Simulation summary

Nb2W2S5Se3 in P1, Br substituting for Se (site 1 of 3), 1 in 6 by r²SCAN+rVV10 -> DOS near EF (about ±0.4 eV) 0.382 states/eV per atom
BaSrCaPbSe4 in P2/m by DFT-LDA (remark: doubtful: it includes the strain energy of another functional's geometry) -> energy relative to the composition-weighted average of Sr2CaPbSe4 and Ba2CaPbSe4 in their P2/m forms 15.93 meV per atom
RaHfS3 in Pm by DD-RSH-CAM -> computed largest energy gap near the Fermi level 1.587 eV, computed energy of the lowest unoccupied state relative to the highest occupied state 1.587 eV
rhombohedral BiAlO3 in R3c by DFT (PBEsol) -> volume 11 Å^3/atom
Hf4Zr3ScAl12 in P1 by r2SCAN meta-GGA -> DOS near EF (about ±0.4 eV) 0.540 states/eV per atom, energy relative to the composition-weighted average of HfZrAl3 and HfScAl3 in their C2 forms 3.923 meV per atom
Ni3InSn5 in P6/mmm, neutral interstitial nitrogen (N_i), relative to the pure elements, supercell of 27 atoms by r²SCAN+SOC (remark: doubtful: it includes the strain energy of another functional's geometry) -> energy of formation 1.1 eV
In7P6Sb in Cm, lead dopant on an indium site (Pb_In) (site 5 of 7), 1 out of 21 by DFT (PBEsol) (remark: doubtful) -> total magnetization of the cell 0.243 Bohr magnetons, maximum atom-resolved spin moment 0.037 Bohr magnetons
barium zincate in Pnma, (100)-oriented surface, 11.9 Å slab by PBEsol+D3(BJ) -> ionization energy 2.5 eV
VCr8 in I4/mmm by DFT (PBEsol) -> second-order elastic constant C33 521.9 GPa, second-order elastic constant C44 97.26 GPa, VRH Poisson's ratio 0.298, aggregate compressional wave velocity VP 7.631 km s⁻¹, transverse elastic wave velocity in the polycrystal 4.097 km s⁻¹, Debye temperature (elastic) 606.7 K
V5Si in Cmmm, (010) surface, 18.3 Å film by optB88-vdW -> computed band gap Eg 0.0 eV
Hf5S5Se3Te2 in Cm, sheet, number of layers: 2 by r2SCAN meta-GGA -> CBM depth below vacuum 4.9 eV
In2Ga2S5Se in C2, (100) surface, 4.6 Å film by DFT-LDA (remark: doubtful: it includes the strain energy of another functional's geometry) -> surface formation energy 0.4 J/m2
Li4SSe in P4/mmm, (101)-oriented surface, 13.4 Å slab by DFT-LDA -> ionization energy 4.7 eV
InGa3P3As in Amm2, boron dopant on a gallium site (B_Ga) (next to 1 As and 3 P), 1 out of 12 by HSE06 hybrid DFT -> ΔE_sub 1.6 eV
Mn2Au3Al in P4mm, (110)-oriented surface, 4.8 Å slab by DFT (PBEsol) -> maximum atom-resolved spin moment 4.058 Bohr magnetons
CuMnGaS3 in P1 by DFT (PBEsol) -> magnetic moment per atom 0.8 μB/atom